Simulation summary

## CrNbMo2W2C6 in Cm, #8, -1.2% biaxial strain in the (001) plane
r²SCAN results
average volume per atom: 10.1 Å³/atom

## TiSnCl6 in Fm-3m, #225
LDA results
bulk modulus B_0: 38 GPa

## Mg6MnO8 in Fm-3m, -0.5% uniaxial strain along [001]
BEEF-vdW results
calculated band gap: 2.47 eV

## cubic perovskite VBaO3, -1.5% uniaxial strain along [111]
MACE-MPA-0 (machine-learned potential) results
elastic strain energy: 2.349 meV/atom
σ (uniaxial, tension positive): -3.929 GPa

## Pt3SnS8 in C2/m, #12
rev-vdW-DF2 results
remark: doubtful
electron effective mass m*: 0.45 m₀

## Fe7Pd3 in C2/m, #12, spins alternating (010) planes
HSE06 results
remark: doubtful: it includes the strain energy of another functional's geometry
total energy with respect to the ferromagnetically initialised solution: 248.1 meV per Fe atom

## TlPd2La2 in P4/mbm, #127
MACE-MPA-0 (machine-learned potential) results
wavenumber of the lowest-lying optical phonon at the Brillouin zone centre (negative if imaginary): 41.35 cm-1

## Ni2GaSnAl in P2/m
LDA results
density of states within about 0.4 eV of the Fermi energy: 0.261 states/eV per atom